Computed values

According to r²SCAN+rVV10, a (010)-oriented surface of Zr3O3N2 (Cmcm) has a surface energy γ of 1.35 J/m^2.
According to HSE06 hybrid DFT, TiZnRbOF5 (Imma) has a formation energy of -3.04 eV per atom.
At the HSE06, with r²SCAN's spin-orbit correction level, Au6K4S5 (P-62c) shows a computed energy gap of the photodiode's absorbing layer of 2.18 eV.
According to G0W0 from PBEsol, AlOs5Hf4 (P4/mmm) (start: PBEsol) has an excited-electron lifetime at 2 eV from one-shot GW on top of PBEsol of 20.1 fs, a PBEsol+G₀W₀ inelastic mean free path (IMFP) of 2 eV electrons of 8.4 nm, a G0W0/PBEsol hot-hole lifetime at 2 eV of 10.0 fs, a hole IMFP at 2 eV from PBEsol-based G0W0 of 3.2 nm and a PBEsol+G₀W₀ inelastic mean free path (IMFP) of 5 eV electrons of 1.5 nm.
According to r2SCAN meta-GGA, Tc8Co (I4/mmm) has a maximum on-site magnetic moment of 1.57 μ_B, a saturation magnetisation μ_0M_s of 0.00 T, a modulus of the electron spin polarization P(EF) of 0.00 % and an energy by which FM order is favored over the best competing order of -31 meV per magnetic atom.
At the r2SCAN meta-GGA level, a (010)-oriented surface of HfCuTlS3 (Cmcm) shows an E_vac − E_VBM of 3.91 eV.
At the r²SCAN+U level, VNaO2 (R-3m) (temperature: 300) (remark: without scattering by spins) shows a phonon thermal conductivity κph in the direction where it is highest, from the Boltzmann equation with r2SCAN+U at 300 K of 14.22 W/(m·K), an average lattice thermal conductivity of the isotopically pure crystal at 300 K (BTE, r2SCAN+U) of 11.97 W/(m·K), an a-axis lattice thermal conductivity κ_lat at 300 K (r2SCAN+U, phonon BTE) of 14.21 W/(m·K), a lattice contribution to the thermal conductivity along b at 300 K (Peierls–Boltzmann equation, r2SCAN with a Hubbard U correction) of 14.04 W/(m·K) and a κL along c at 300 K (r2SCAN+U, phonon BTE) of 8.43 W/(m·K).
According to r²SCAN+U, ordered Sr0.25Ca0.75O (C2/m) has an a-axis lattice thermal conductivity κ_lat at 300 K (r2SCAN+U, phonon BTE) of 7.16 W/(m·K), a lattice contribution to the thermal conductivity along b at 300 K (Peierls–Boltzmann equation, r2SCAN with a Hubbard U correction) of 9.70 W/(m·K), a κL along c at 300 K (r2SCAN+U, phonon BTE) of 6.43 W/(m·K), a phonon thermal conductivity κph in the direction where it is highest, from the Boltzmann equation with r2SCAN+U at 300 K of 9.70 W/(m·K), a Λ50 (r2SCAN+U phonon BTE, 300 K) of 31.9 nm and an average lattice thermal conductivity of the isotopically pure crystal at 300 K (BTE, r2SCAN+U) of 7.80 W/(m·K).
At the r²SCAN+rVV10, at 300 K with vibrations level, ZnCd2MgTe4 (I-4) shows an equilibrium volume at 300 K (r2SCAN + phonons) of 32.75 Å³ per atom.
According to r2SCAN meta-GGA, ordered Mg0.25Cd0.75S (I-42m) has an average volume per atom of 24.6 Å³ per atom.
At the r2SCAN meta-GGA level, a (10-17)-oriented surface of CoFe6 (R-3m) shows a surface energy γ of 2.58 J/m^2.
At the GGA-PBEsol level, a (103)-oriented surface of NbTi2Sb (P4/mmm) shows a surface energy γ of 1.80 J/m^2.
At the phonons alone in r²SCAN, at 300 K level, ZnAg3La2 (Cm) shows an electron MFP at 300 K from r²SCAN of 3.4 nm.
At the r²SCAN, with independent particles level, Ti4HfN4 (I4/m) (gap: HSE06, wavelength: 365, period: 40, width: 12, height: 150) shows a Re(ñ) of the film at 365 nm of 1.49 and an extinction coefficient k of the film at 365 nm of 2.02.
At the r²SCAN+rVV10 level, a (10-10)-oriented surface of Sc7P3 (P6_3mc) shows a surface energy γ of 1.54 J/m^2.
According to r2SCAN meta-GGA, Sc2SbO (Pmmn) has an average volume per atom of 18.0 Å³ per atom.
At the r2SCAN meta-GGA level, BaLu2Te4 (Pnma) shows a formation energy of -1.75 eV per atom.
At the r²SCAN+rVV10 level, a (10-10)-oriented surface of Zr3N2 (R-3c) shows a surface energy γ of 2.56 J/m^2.
At the GGA-PBEsol level, Ni2La2Li3 (Cmmm) shows a logarithmically averaged phonon energy ħω_log of 9.3 meV, a clean-limit London penetration depth of 86 nm, a clean-limit coherence length of 181 nm, a superconducting gap anisotropy on the Fermi surface of 102 % and an electron–phonon coupling constant times mean square phonon energy of 105 meV².
At the r²SCAN+U level, a (10-14)-oriented surface of FeBi2NaO6 (R3) shows a surface energy γ of 0.74 J/m^2.
At the r2SCAN meta-GGA level, a (001)-oriented surface of Nb2S (C2/m) shows a surface energy γ of 0.89 J/m^2.
According to r2SCAN meta-GGA, Ca3Ag4 (R-3) has an incompressibility of 44 GPa.
At the r²SCAN with the gap of HSE06, with independent particles level, PtCs2C2 (P-3m1) shows an extinction coefficient k of the film at 248 nm of 0.86 and a Re(ñ) of the film at 248 nm of 1.62.
According to r²SCAN+U, double perovskite NbLa2LiO6 has an average volume per atom of 12.9 Å³ per atom.
According to r2SCAN meta-GGA, PmLiTe2 (P3m1) (temperature: 300) has a r2SCAN-BTE phonon thermal conductivity at 300 K, maximised over all directions of 4.94 W/(m·K), an average lattice thermal conductivity κL at 300 K without isotope scattering (Boltzmann transport equation, r2SCAN) of 4.19 W/(m·K), a four-phonon (4ph) share of scattering among the phonons responsible for heat transport at 300 K from the Peierls–Boltzmann equation in r2SCAN of 12.9 %, a phonon mean free path at which the normalized cumulative κL reaches 0.5 (BTE with r2SCAN, T = 300 K) of 56.9 nm, a lattice thermal conductivity κa at 300 K from r2SCAN BTE calculations of 4.94 W/(m·K) and a b-axis κl at T = 300 K obtained by solving the BTE with the r²SCAN functional of 4.94 W/(m·K).
At the G0W0 from r²SCAN, without spin-orbit coupling level, ZnSc2S4 (Fd-3m) (wavelength: 470, thickness: 400, diameter: 20, bias: 0.8, gap: G0W0, bands: semilocal) shows a computed energy gap of the photodiode's absorbing layer of 2.07 eV.
According to r²SCAN+rVV10, WAg2S4 (I-42m) has a density ρ of 5.23 g/cm3, an energy relative to the most stable decomposition products of 105 meV per atom and an E_coh per atom of 4.19 eV per atom.
According to r²SCAN+rVV10, a (11-23)-oriented surface of Ga2Rb3As2 (R-3m) has a vacuum work function of 1.98 eV.
At the r²SCAN+rVV10 level, Sr4GeI4 (C2/m) shows an average volume per atom of 40.1 Å³ per atom.
According to r²SCAN+rVV10, In2Sc3Te6 (C2/m) has a density ρ of 5.52 g/cm3, an energy relative to the most stable decomposition products of 41 meV per atom, an E_coh per atom of 4.04 eV per atom and a density of states at the Fermi energy of 0.29 per eV per atom.
At the HSE06+D3 level, CuC2NH5I (P-1) shows an average volume per atom of 11.2 Å³ per atom.
According to r²SCAN+rVV10, PbY2Te (P4/mmm) has a shear modulus G of 33 GPa and a modulus of elasticity of 83 GPa.